First-principles data

[rev-vdW-DF2] reaction Al(N(CH3)2)2* → Al(N(CH3)2)* + N(CH3)2* on Al-terminated θ-CuAl2(001) precovered with 13.7 O per nm², lateral cell area: 1.46 nm² (remark: this method missed its lab check on clean surfaces' barriers; the surface itself rearranges; the layer rearranges into a lower form than its reference; the layer has a lower arrangement that the search missed; the saddle has no imaginary mode on a rigid slab; may include a further rebuilding of the surface): reverse activation barrier from the separately adsorbed products = 0.66 eV
[PBEsol on HSE06 geometries] β-N4Si3, interstitial O, charge -1, spin 1/2, about Cs symmetry, nucleus: O with 1 Si at 1.76 Å, part of the defect and with the most spin (remark: this charge is never the stable one): isotropic ¹⁷O hyperfine coupling a = -27.7 MHz, axial ¹⁷O hyperfine coupling b (A∥ = a + 2b) = -105 MHz, quadrupole coupling eQVzz/h of ¹⁷O = -10.0 MHz, net spin on the atom (in its Voronoi cell) = 0.668 electrons
[HSE06+rVV10 on r2SCAN+rVV10 geometries] isolated Cr atom on a suspended pristine 1H-MoTe2 monolayer, adsorbed state, 63-atom supercell of the sheet: highest filled level relative to the vacuum (on the atom's side) = -4.13 eV, lowest empty level relative to the vacuum (on the atom's side) = -3.57 eV
[r2SCAN+rVV10 on rescaled rev-vdW-DF2 geometries] subsurface P_i beneath Al/Ir-terminated IrAl(110), P coverage of 2.0 atoms/nm², most favorable site 2.15 to 4.3 Å beneath the surface (remark: the same calculation in rev-vdW-DF2 missed its lab check on pure metals; a whole plane shifted sideways, so it may depend on the slab's size; metastable, as a structure with a displaced host atom lies lower): absorption energy (P taken from gaseous PH3 minus 3/2 H2, negative if exothermic) = 5.67 eV, energy relative to P on the surface = 6.77 eV
[r2SCAN molecular dynamics] bare W(110) surface, one impact of a neutral 50 eV Ar atom, incident along the normal, on a line that passes 0.87 Å from W at the top and 0.84 Å from W 2.1 Å below the top, slab at 0 K, at the moment of the greatest force on the projectile (remark: one trajectory, not a mean): force on the projectile = 101.5 eV/Å, distance from the projectile to the nearest W atom = 1.44 Å, depth of the projectile (below the host's highest atom, negative above it) = -0.98 Å, kinetic energy of the projectile = 17.08 eV
[RPBE] adsorption of H2O2 on Ta-terminated θ-TaN(0001) (bare), coverage 1.12 per nm², reacted: split into 2 × OH (on Ta), 1 O-O bond opened (remark: the surface is metastable, as it has a lower form): shortest bond from adsorbate O to surface Ta = 2.21 Å
[r2SCAN] hexagonal La2O3 (P-3m1), interstitial B: Bader charge of the B atom (defect charge +3) = 2.38 e, Bader charge of the B atom (defect charge -1) = -0.11 e, Bader charge of the B atom (defect charge -3) = -0.66 e
[scalar-relativistic r2SCAN] In + Bi system (two neutral atoms in free space), lowest state found, referenced to the free atoms (remark: not checked against measurements; lacks spin-orbit coupling, which matters here): interaction energy (2 Å apart) = 3.900 eV, interaction energy (2.2 Å apart) = 0.902 eV, interaction energy (2.4 Å apart) = -0.687 eV, interaction energy (2.6 Å apart) = -1.289 eV
[r2SCAN on r2SCAN+rVV10 geometries] a-SiO2 with OH coverage of 4.1 nm⁻², reacted WF6 (split into F5W (on O) and F (on Si)), coverage 0.69 × 10¹⁴ cm⁻² (remark: one small patch, and a learned potential made the glass; the surface is metastable, as it has a lower form; other products may be lower): shift of the vacuum level by the adsorbate (relative to the adsorbate-free surface) = 0.28 eV
[ωB97M-V//ωB97X-D3(BJ)] gaseous SiH2(NH2)2, name: diaminosilane: change in the cation's energy on relaxing from the neutral's geometry = -0.61 eV
[r2SCAN-D4//ωB97X-D3(BJ)] dissociative attachment process e + WS2 → S⁻ + WS in the gas phase (remark: not checked against measurements; a ground state's spin is unsure): thermochemical threshold energy at 0 K = 3.63 eV
[PBE0-D3(BJ)/SMD//B3LYP-D4] two-HF pathway for W–O cleavage in the WO2(OH)-OWO2OH model of WO3 in aqueous solution, 3 additional explicit water molecules, 1 M preassociated etchant, incoming ligand binds to the metal first (remark: this method missed its lab check; in ωB97M-V/SMD it lies below a neighboring minimum, so is no barrier from that side; includes the metal's uptake of water; the metal may hold too few waters; forms with a further bridge, which can be much lower, were left out): Gibbs energy of the first transition state relative to the separated reactants (W-F forms, 25 °C) = 11.4 kJ/mol
[HSE06 on r2SCAN geometries] amorphous In-Ga oxide (In:Ga = 3:1), O atom (bonded to 3 In; 2.57 Å from the defect) at interstitial H (charge -1; as H on metal; nearest metals In at 1.9 Å, In at 2.0 Å, Ga at 3.0 Å, In at 3.1 Å and In at 3.4 Å) (remark: such values missed their lab check; a learned potential made the glass; usually not the lowest form at this charge; includes a lasting rearrangement of the glass): quadrupole coupling C_Q of ¹⁷O = 5.03 MHz
[PBEsol + dilute-defect thermodynamics] orthorhombic LuSi (Cmcm), native Lu interstitial, interstitial void site, not a split interstitial, lowest-energy configuration found (remark: not checked against measurements): effective (Arrhenius) formation energy at 300 °C (stoichiometric crystal) = 6.44 eV, effective (Arrhenius) formation energy at 300 °C (0.2 at.% excess Lu) = 4.16 eV, effective (Arrhenius) formation energy at 300 °C (0.2 at.% excess Si) = 7.71 eV
[r2SCAN+rVV10] hydrogen-passivated silicon (110) surface outside the reaction site, reaction CH3* + H* → CH4(g) (recombinative desorption) at two top atoms that surface each other across a trough (Si-CH3 and Si-H), lateral cell area of 1.25 nm² (remark: this method missed its lab check on barriers): activation barrier (from the start of the path) = 2.96 eV, reverse barrier (from the adsorbed products) = 1.06 eV
[LDA] Pca2₁ Hf0.5Zr0.5O2 with 6.25% Er on cation sites, compensated by vacancies on 1.56% of O sites, (111) film, -2% biaxial strain, one Hf15Zr15Er2O63 SQS (remark: not checked against measurements): lattice constant a = 5.156 Å, lattice constant b = 4.979 Å, lattice constant c = 5.021 Å